Simulation summary

We ran PBE on TiN gate on 2.1 nm HfO2 over a 0.5 nm SiO2 interfacial layer (1 N incorporated in the O plane, 4 Hf in the contact plane, 2 of the second-plane sites vacant) and found that its work of separation is 4.98 J/m².

We ran VASP (PBEsol) on Cu Σ5(310) GB + B + V and found that its work of separation is 3.57 J/m², its segregation energy is -1.27 eV per solute and its embrittling potency is -0.431 eV per solute.

We ran PBE on TiC-gated MOS stack of 1.8-nm-thick HfO2 on 0.7-nm-thick SiO2 incorporating 2 N at the oxygen plane, 4 Al at the contact plane and 2 B at the second atomic plane and found that its work of separation is 4.37 J/m².

We ran PBEsol on the Y3Si5 contact to 3 × 10²⁰ cm⁻³ doped Si with 1/3 monolayer of B in atomic plane 2 and found that its work of separation is 3.11 J/m².